{"compound": "HfZrO4", "space_group": "No. 7", "system": "rhodium-for-hafnium substitution (Rh_Hf), polar orthorhombic phase, Hf and Zr in alternate (001) planes, charge -2, spin 1/2, about C1 symmetry, nucleus: Zr with 7 O at 1.96 to 2.29 Å, 3.49 Å from the atom with the most spin", "method": "DD-PBE0 on HSE06 geometries", "remark": "not checked against measurements", "⁹¹Zr nuclear quadrupole coupling constant (NQCC) [MHz]": -42.6}
{"compound": "reaction Cu(acac)2* + H* → Cu(acac)* + Hacac* on Al/Cu-terminated η2-CuAl(001) (axes b < c < a)", "system": "Hacac: acetylacetone (enol), acac: acetylacetonate", "method": "RPBE//rev-vdW-DF2", "remark": "this method puts whole depositions too far uphill", "ΔE of reaction with adsorbates at infinite separation [eV]": -0.43}
{"compound": "4H-SiC", "space_group": "P63mc", "system": "interstitial Ta, 4H polytype, charge +2, spin 1/2, about Cs symmetry, nucleus: C with 4 Si at 1.84 to 1.89 Å, 3.96 Å from the atom with the most spin, mean of 2 alike", "method": "DD-PBE0 on HSE06 geometries", "¹³C Fermi contact term a [MHz]": 17.9, "b(¹³C) (where A∥ = a + 2b) [MHz]": 1.41, "∫(ρ↑ − ρ↓) dV over the atom's Voronoi cell [electrons]": 0.013}
{"compound": "SiCl4* → SiCl3* + Cl* on O-precovered, Si-terminated Mo3Si(110) (8.9 O/nm²)", "system": "1.35 nm² cell", "method": "r²SCAN+rVV10//rev-vdW-DF2", "remark": "the same calculation in rev-vdW-DF2 missed its lab check on clean surfaces' barriers; the layer has a lower arrangement that the search missed; the layer rearranges into a higher form than its reference, and a lower one may exist; the clean surface's value is doubtful", "ΔΔE_TS (covered − clean, each vs. gas phase) [eV]": 0.92}
{"compound": "cubic Si", "space_group": "No. 227", "system": "interstitial Ti at a vacancy Frank partial dislocation, Burgers vector 1/3⟨111⟩, line along ⟨110⟩, fault plane (111), core structure: 5/7 ring, with every atom fourfold, one defect per 15.4 Å of line", "method": "HSE06 on r²SCAN geometries", "remark": "the same calculation in r2SCAN missed its lab check", "dislocation binding energy of the defect with charge +1, positive if attractive [eV]": 0.63, "dislocation binding energy of the defect with charge 0, positive if attractive [eV]": 1.11}
{"compound": "Rh(acac)(CO)2 adsorbed on Rh(111) precovered with 7.6 CO per nm²", "system": "1.57 nm² cell, acac: acetylacetonate", "method": "r²SCAN+rVV10//rev-vdW-DF2", "remark": "the same calculation in rev-vdW-DF2 missed its lab check on clean surfaces; the slab's lower magnetic state isn't used", "Ead (negative = bound) [eV]": -2.96, "change in adsorption energy relative to the clean surface (positive = weaker binding) [eV]": 0.98}
{"compound": "wurtzite ZnO", "system": "copper–gallium defect pair (Cu_Zn–Ga_Zn), charge +1, spin 1/2, about C1 symmetry, nucleus: Cu with 4 O at 1.91 to 2.20 Å, part of the defect and with the most spin", "method": "HSE", "remark": "transition-metal guests' couplings missed their lab check; much of the isotropic part may be the PAW potential's error; the orbital term is left out, and may be large", "principal value of A(⁶³Cu) closest to zero [MHz]": -8.17, "principal copper-63 hyperfine component of intermediate magnitude [MHz]": 106, "principal value of A(⁶³Cu) with the largest magnitude [MHz]": -819, "core spin-polarization contribution to A_iso(⁶³Cu) [MHz]": -242}
{"compound": "O vacancy filled by one H in amorphous Ga-Sn-Zn oxide, Ga:Sn:Zn atomic ratio 1:2:4", "system": "mean over sites", "method": "HSE06 (relaxed in HSE06)", "remark": "a learned potential made the glass; not checked against measurements", "ΔE per H for filling the vacancy from H2(g), q = 0 (empty) → +1 (filled), EF = E_CBM (negative = favorable) [eV]": -0.41, "ΔE per H for filling the vacancy from H2(g), q = +2 (empty) → +1 (filled), EF = E_CBM (negative = favorable) [eV]": -0.92}
{"compound": "α-cristobalite SiO2(101) with a single-silanol density of 4.9 nm⁻²", "system": "band of the rock of CH3 bonded to Si (the highest in wavenumber of 3 such; 3 modes per cell) at the reacting site before the step O-SiMe3* + Si2Cl6 → O-Si(SiCl3)Cl2* + SiMe3Cl (earlier: SiMe3(NMe2) binds at O-H and loses NMe2 as HNMe2; SiCl3 = trichlorosilyl), 1.6 nm² cell", "method": "GGA-PBEsol", "remark": "such values missed their lab check in r2SCAN+rVV10", "intensity-weighted harmonic frequency ΣI_iω_i/ΣI_i [1/cm]": 830}
{"compound": "non-crystalline GeSe2", "system": "reaction Ge-Se + NH3 → Ge-NH2 + H-Se of one molecule with one Ge-Se bond, at one 2.38 Å bond picked as typical, with the attacked Ge bonded to 4 Se, and the leaving Se to 2 Ge at an angle of 80° to the bond", "method": "rev-vdW-DF2 on r²SCAN+rVV10 geometries", "remark": "the same calculation in r2SCAN+rVV10 missed its lab check on reaction energies; a learned potential made the glass", "overall reaction energy from the free gas molecule and guest-free glass to the product (negative if downhill) [eV]": 0.79}
{"compound": "cubic MgZn3Se4", "space_group": "No. 215", "system": "gold-for-zinc substitution (Au_Zn), an ordered alloy", "method": "r²SCAN with HSE06 band edges", "remark": "a further charge may be stable; this method missed its lab check", "most positive thermodynamically stable charge state [e]": 0.00, "lowest thermodynamically stable charge state [e]": -1}
{"compound": "monoclinic ZrO2", "space_group": "No. 14", "system": "tungsten-for-zirconium substitution (W_Zr), charge +1, spin 1/2, about C1 symmetry, nucleus: O with 1 W at 2.04 Å and 3 Zr at 2.19 to 2.33 Å, 2.04 Å from the atom with the most spin", "method": "HSE", "oxygen-17 hyperfine interaction tensor eigenvalue closest to zero [MHz]": 3.42, "¹⁷O A-tensor eigenvalue of intermediate magnitude [MHz]": 5.84, "¹⁷O principal hyperfine coupling constant (largest in magnitude) [MHz]": -5.96, "core spin-polarisation contribution to A_iso(¹⁷O) [MHz]": 0.66}
{"compound": "the reaction SiH2CH3* → SiHCH3* + H* on Mo/Si-terminated tetragonal MoSi2(110)", "method": "rev-vdW-DF2", "remark": "this method missed its lab check", "reaction barrier measured from the adsorbed reactant [eV]": 0.24}
{"compound": "diamond-cubic Ge", "space_group": "Fd-3m", "system": "Nb on Ge's site, in its lowest form at each charge", "method": "r²SCAN", "lowest eigenvalue of the elastic dipole tensor in charge state 0 (positive for lattice expansion) [eV]": 3.7, "middle principal value of the elastic dipole tensor Pij at q = 0 (positive = expands the crystal) [eV]": 3.7, "elastic dipole tensor, max. principal value (q = 0, > 0 for expansion) [eV]": 5.9}
{"compound": "gaseous SbH2(NHtBu)", "system": "name: (tert-butylamido)dihydridoantimony", "method": "ωB97M-V//ωB97X-D3(BJ)", "N 2p AO contribution to the ionized MO (vertical ionization) [%]": 72, "C 2p AO contribution to the ionized MO (vertical ionization) [%]": 10, "H 1s AO contribution to the ionized MO (vertical ionization) [%]": 8, "Sb 5p AO contribution to the ionized MO (vertical ionization) [%]": 4, "RMS radius of the orbital vacated by vertical ionization [Å]": 1.6}
{"compound": "cubic diamond (C)", "system": "substitutional iron impurity (Fe_C), charge +1, 1 unpaired electron, no free-carrier scattering, 1e20 defects/cm³", "method": "r²SCAN + T-matrix and Boltzmann transport", "remark": "this method missed its lab check on dopants that give free carriers; leaves out scattering by the defect's spin or reorientation", "average phonon-defect relaxation rate 1/τ at 4 THz, force-constant change only [ns⁻¹]": 0.31, "average phonon-defect relaxation rate 1/τ at 6 THz, force-constant change only [ns⁻¹]": 1.8, "average phonon-defect relaxation rate 1/τ at 8 THz, force-constant change only [ns⁻¹]": 7.1, "average phonon-defect relaxation rate 1/τ at 12 THz, force-constant change only [ns⁻¹]": 200, "average phonon-defect relaxation rate 1/τ at 16 THz, force-constant change only [ns⁻¹]": 130, "average phonon-defect relaxation rate 1/τ at 24 THz, force-constant change only [ns⁻¹]": 96}
{"compound": "gas-phase reaction Pt(OH)Cl(CO)2 + H2O → Pt(OH)2(CO)2 + HCl", "method": "ωB97X-D3(BJ)", "length of the new platinum–oxygen bond in the first reaction product [Å]": 1.94, "Mayer bond order (MBO) of the newly formed Pt–O bond in the first product": 0.87, "charge on Pt in the first product from Hirshfeld population analysis [e]": 0.40, "new H–Cl bond length in the second product [Å]": 1.28, "Mayer bond order (MBO) of the newly formed H–Cl bond in the second product": 0.99}
{"compound": "reaction Al(acac)Cl* → AlCl* + acac* on Al/Cu-terminated θ-CuAl2(101)", "system": "acac: acetylacetonate", "method": "r²SCAN+rVV10//rev-vdW-DF2", "remark": "this method puts whole depositions too far uphill", "ΔE of reaction with adsorbates at infinite separation [eV]": 0.79}
{"compound": "In at the coincidence interface of Cu(111) with two sheets of graphene", "system": "one solute atom per 0.66 nm², matched at 12:13 surface cells, rotated by 16.1°, graphene strained by -1.5% and -1.5%", "method": "RPBE+D4", "remark": "the same calculation in r2SCAN missed its lab check; an idealized interface, with no sites tried inside the graphene; its dispersion energy is unsure; its electronic state is unsure", "change in work of separation per solute atom (Rice-Wang model, solute left on the graphene surface, negative for embrittlement) [eV]": 2.27}
{"compound": "[Co(C4H3O6)(H2O)3] (solvent: water)", "system": "octahedral, singlet, ligand bound by 1 alcohol O and 2 carboxyl O, protonated at alcohol O; ligand, in any protonation state: L-tartrate", "method": "ωB97M-V/SMD//B3LYP-D4 with 12 explicit outer waters", "net intrinsic atomic orbital charge of the outer-sphere water molecules [e]": 0.15}
{"compound": "bilayer of BiTeBr (Te-Bi-Br from the bottom) on BiTeBr (Br-Bi-Te from the bottom) in AcB BaC stacking", "system": "sites lettered from the bottom, anions in capitals", "method": "LDA", "remark": "not checked against measurements", "E − E(AcB CbA) [meV per unit cell]": 91.83, "d_int (distance between the layers' facing atomic planes) [Å]": 3.850}
{"compound": "homogeneous gas reaction SiBr4 + SiF2 → SiBr3SiBrF2 (bond insertion)", "method": "ωB97M-V//ωB97X-D3(BJ)", "ΔHr(T = 298 K) [kJ/mol]": -123.3, "reaction Gibbs energy ΔrG at 100 °C and 1 bar [kJ/mol]": -65.2, "reaction Gibbs energy ΔrG at 200 °C and 1 bar [kJ/mol]": -48.6, "reaction Gibbs energy ΔrG at 300 °C and 1 bar [kJ/mol]": -32.1, "reaction Gibbs energy ΔrG at 400 °C and 1 bar [kJ/mol]": -15.7}
{"compound": "amorphous mixed oxide of indium, gallium and zinc in the atomic proportions 2:1:3", "system": "O atom (neighbours Ga at 1.79 Å (which has 4 O), In at 2.15 Å (6 O), In at 2.16 Å (6 O); 3.67 Å from the defect) at an O vacancy (charge 0; the missing O was bonded to 1 In and 2 Zn; nearest metals In at 1.2 Å, Zn at 2.3 Å, Zn at 2.4 Å, In at 3.0 Å and Zn at 3.1 Å)", "method": "r²SCAN with half a core hole", "remark": "such values missed their lab check; a learned potential made the glass; includes a lasting rearrangement of the glass", "ΔE_onset (O K-edge XAS, relative to the same atom without the defect) [eV]": -0.31, "O K-edge XAS spectral centroid relative to that of the same atom in the absence of the defect [eV]": 0.03}
{"compound": "surface reaction SiH3Cl* → SiH3* + Cl* over NiSi(111) (Ni/Si termination) at an iPr-dad coverage of 0.6 per nm²", "system": "1.54 nm² cell, iPr-dad: 1,4-diisopropyl-1,4-diazabutadiene", "method": "harmonic transition-state theory on r²SCAN+rVV10//rev-vdW-DF2", "remark": "the same calculation in rev-vdW-DF2 missed its lab check on clean surfaces' barriers; the saddle is mainly another motion than the bond's breaking; further bonds break past the saddle", "log10 of the reverse reaction rate per site in s⁻¹ at unit coverages and 300 °C": -3.2, "log10 γ (reaction probability per gas-phase collision with the surface, no blocking by the layer, 300 °C)": -1.4}
{"compound": "amorphous In2O3", "system": "O atom (bonded to 4 In at 2.14 to 2.20 Å), defect-free, quenched sample 5", "method": "r²SCAN with semicore states", "remark": "such values missed their lab check; a learned potential made the glass", "¹⁷O quadrupolar coupling constant C_Q [MHz]": -1.62}
{"compound": "Zn-W co-doped wurtzite GaN with 25% Zn and 8.33% W on the cation sites", "system": "stress-free, one quasi-random Ga32Zn12W4N48 cell, uniform polarization reversal through the layered hexagonal structure", "method": "GGA-PBEsol", "remark": "not checked against measurements; an electronic state is unsure; a structure has almost no gap, so the k-mesh may be too coarse", "barrier height for polarization switching [meV per formula unit]": 318.2, "E_reversed − E_initial (dopants fixed in place) [meV per formula unit]": 13.8}
{"compound": "tetragonal HfSiO4", "space_group": "No. 141", "system": "boron–phosphorus defect pair (B_Si–P_Si), charge -1, spin 1/2, about C1 symmetry, nucleus: O with 1 P at 1.68 Å and 2 Hf at 2.11 to 2.14 Å, 1.68 Å from the atom with the most spin", "method": "PBEsol on HSE06 geometries", "remark": "this charge is never the stable one", "isotropic ¹⁷O HFCC [MHz]": -136, "¹⁷O dipolar hyperfine coupling T (A∥ = a_iso + 2T) [MHz]": -24.0, "electric quadrupole interaction constant eQV_zz/h of O-17 [MHz]": -4.07, "∫(ρ↑ − ρ↓) dV over the atom's Voronoi cell [electrons]": 0.159}
{"compound": "amorphous In-Ga-Zn oxide (In:Ga:Zn = 1:1:4)", "system": "O atom (neighbours Ga at 1.85 Å (which has 4 O), Zn at 1.94 Å (4 O), In at 2.13 Å (3 O); 2.68 Å from the defect) at an O vacancy holding one H (charge -1; as H on metal; the missing O was bonded to 1 In and 2 Zn; nearest metals Zn at 1.6 Å, Zn at 1.8 Å, In at 1.8 Å, Zn at 2.8 Å and In at 2.9 Å)", "method": "r²SCAN ΔSCF", "remark": "not checked against measurements; a learned potential made the glass; metals trap two of the electrons, and in HSE06 such forms are almost never as stable as charge +1; without the cell's charged background, about 0.2 eV higher per unit of positive charge", "ΔBE(O 1s) relative to the O mean in the defect-free film [eV]": -0.39}
{"compound": "reaction Zr(N(CH3)2)3(Cp)* → Zr(N(CH3)2)2(Cp)* + N(CH3)2* on Al-terminated D023-ZrAl3(110)", "method": "RPBE//rev-vdW-DF2", "transition-state energy referenced to the vapour-phase reactant [eV]": 0.95}
{"compound": "tetragonal TiTaN2", "space_group": "No. 141", "system": "O bound to the N vacancy, O next to 3 Ta and 3 Ti and 2 N, including the vacancy's formation, O taken from H2O with release of H2, removed N referred to the pure element", "method": "r²SCAN", "remark": "not checked against measurements; the real crystal is probably full of vacancies, unlike this ideal one", "solution energy E_sol excluding zero-point energy [eV]": 1.02, "zero-point-corrected energy of solution ΔE_sol [eV]": 0.78}
{"compound": "free-standing TiO2 in the rutile structure (P42/mnm, (110) slab, thickness = 6 cation layers)", "system": "2×1 cell, bare, doped with 1 Ge for Ti per 38 Å² cell, dopants in the second cation layer", "method": "r²SCAN on r²SCAN+rVV10 geometries", "remark": "not checked against measurements", "solution energy (taking up rutile GeO2 and giving off rutile TiO2) [eV per Ge]": 0.284, "change in vacuum-level discontinuity on dopant incorporation (surface near the dopants minus remote surface) [eV]": -0.02}
{"compound": "zinc-blende InP", "space_group": "F-43m", "system": "In on P's site, charge -1, spin 1/2, about Cs symmetry, nucleus: In with 4 P at 2.55 to 2.56 Å, 6.51 Å from the atom with the most spin, mean of 2 alike", "method": "r²SCAN on HSE06 geometries", "∫(ρ↑ − ρ↓) dV over the atom's Voronoi cell [electrons]": 0.013}